First-principles data

Task: estimate the LDA result for In4Al4S3Se5 [Pm].
Answer: mean atomic volume 25.1 A^3/atom

Q: What does MACE-MPA-0 (machine-learned potential) give for a neutral N vacancy (next to 6 Al) in GaAl3N4 [R-3m] (32-atom cell, from the pure elements)?
A: The formation energy E$_{f}$ is 5.11 eV.

Q: What does PET-OMat-S (machine-learned potential) give for monoclinic Ni$_{3}$Sn$_{2}$Bi$_{2}$ [C2/m, No. 12]?
A: The lowest zone-center optical phonon frequency (negative if imaginary) is 71.45 1/cm.

Task: estimate the r²SCAN result for rhombohedral ordered Sn$_{0.4}$Si$_{0.6}$ [R3m, No. 160].
Answer: near-Fermi-level density of states (DOS, window half-width ≈ 0.4 eV) 0.103 states/eV per atom